{"compound": "cubic TiPbO3", "method": "GGA-PBEsol", "remark": "doubtful", "me* [m_e]": 0.64}
{"compound": "α-NaAlO2", "space_group": "R-3m", "system": "+1% uniaxial strain along [1-100], other dimensions held", "method": "GGA-PBE", "me* [m_e]": 0.38}
{"compound": "normal spinel TiMg2O4", "space_group": "Fd-3m", "method": "AM05", "remark": "doubtful", "me* [m_e]": 2.73}
{"compound": "GeSb2S2Te2", "system": "sheet, +0.8% biaxial strain in its plane", "method": "rVV10", "me* [m_e]": 0.12}
{"compound": "Bi4Se3Te3", "space_group": "Pm", "method": "PBE+D3(BJ)", "remark": "doubtful: the k-points may have missed a band edge, or a crossing of bands", "me* [m_e]": 0.13}
{"compound": "thortveitite-type In2Si2O7", "method": "PBE+D3(BJ)", "me* [m_e]": 0.34}
{"compound": "InS", "system": "ultrathin sheet, in-plane εxx = εyy = +1%", "method": "rSCAN", "me* [m_e]": 0.39}
{"compound": "ScYO3", "space_group": "R3c", "method": "GGA-PBEsol", "remark": "doubtful", "me* [m_e]": 1.06}
{"compound": "Cd2As3I", "space_group": "C2/c", "system": "(001) in-plane biaxial strain of +4.5%", "method": "PBE+D3(BJ)", "me* [m_e]": 0.31}
{"compound": "Sn3GeO4", "space_group": "P21", "system": "(010) in-plane biaxial strain of -3%", "method": "DFT-LDA", "me* [m_e]": 0.30}
{"compound": "Mo4Se7Te", "space_group": "Pm", "system": "(001)-plane biaxial strain: +4.5%, cell clamped out of plane", "method": "DFT-LDA", "me* [m_e]": 0.66}
{"compound": "In2PAs", "space_group": "F-43m", "method": "revPBE", "remark": "doubtful: the gap is so narrow that the bands may be inverted", "me* [m_e]": 0.02}
{"compound": "K3TaO8", "space_group": "I-42m", "system": "+1.6% biaxial strain in the (001) plane", "method": "r2SCAN meta-GGA", "me* [m_e]": 1.51}
{"compound": "rhombohedral TiBaO3", "method": "BLYP", "me* [m_e]": 2.30, "measured": "TiBaO3 (phase not stated): electron mass = 10 m_e (smallest effective mass, slightly oxygen-deficient)"}
{"compound": "InSc2N3", "space_group": "P-3m1", "method": "r²SCAN+D3(BJ)", "me* [m_e]": 0.57}
{"compound": "GeSiO4", "space_group": "P21", "system": "P = 12 GPa", "method": "r2SCAN meta-GGA", "me* [m_e]": 0.46}
{"compound": "VTaO5", "space_group": "P21/m", "system": "[100], [010] shear strain component = +2.4%", "method": "PBE+D3(BJ)", "remark": "doubtful: the cell may not be fully relaxed", "me* [m_e]": 1.70}
{"compound": "Sn3CdO4", "space_group": "Cm", "method": "GGA-PBE", "remark": "doubtful", "me* [m_e]": 0.53}
{"compound": "m-HfO2", "system": "(001) in-plane biaxial strain of +1%", "method": "GGA-PBEsol", "me* [m_e]": 1.47}
{"compound": "Ti2Sc3N3O4", "space_group": "I-4m2", "method": "DFT-LDA", "me* [m_e]": 0.52}
{"compound": "SnLi2TeO6", "space_group": "R3", "method": "GGA-PBE", "me* [m_e]": 0.48}
{"compound": "Ga4ZnCdO8", "space_group": "C2/m", "system": "(001) in-plane biaxial strain of -0.5%", "method": "GGA-PBE", "me* [m_e]": 0.19}
{"compound": "Zn3CaO4", "space_group": "Amm2", "system": "(010)-plane biaxial strain: +2%, cell clamped out of plane", "method": "r2SCAN meta-GGA", "me* [m_e]": 0.25}
{"compound": "GaAlO3", "space_group": "R3m", "method": "PBE+D3(BJ)", "me* [m_e]": 0.30}
{"compound": "cubic ZnSe", "system": "(001) in-plane biaxial strain of +1.2%", "method": "r2SCAN meta-GGA", "me* [m_e]": 0.12, "measured": "unstrained ZnSe (cubic, F-43m): electron mass = 0.16 m_e"}
{"compound": "GaInSc2O6", "space_group": "R3", "method": "DFT-LDA", "me* [m_e]": 0.48}
{"compound": "Tl3ClBr2", "space_group": "P-6m2", "system": "+2.4% biaxial strain in the (0001) plane", "method": "GGA-PBE", "me* [m_e]": 0.30}
{"compound": "lonsdaleite (C)", "system": "(0001) in-plane biaxial strain of +1.6%", "method": "GGA-PBE", "me* [m_e]": 0.39, "measured": "unstrained C (diamond, Fd-3m): electron mass = 0.386 m_e (single crystal, conductivity, time-resolved cyclotron resonance)"}
{"compound": "AgBiNF", "space_group": "P3m1", "method": "rev-vdW-DF2", "me* [m_e]": 0.71}
{"compound": "Mo2S3Se", "space_group": "P3m1", "system": "(0001) in-plane biaxial strain of +3%", "method": "GGA-PBEsol", "remark": "doubtful: the gap is so narrow that the bands may be inverted", "me* [m_e]": 0.58}
{"compound": "ScGaAlN3", "space_group": "I4mm", "method": "DFT-LDA", "remark": "doubtful", "me* [m_e]": 0.23}
{"compound": "ZnScInO4", "space_group": "R3m", "system": "ε_[11-20] = +2%, uniaxial", "method": "DFT-LDA", "me* [m_e]": 0.27}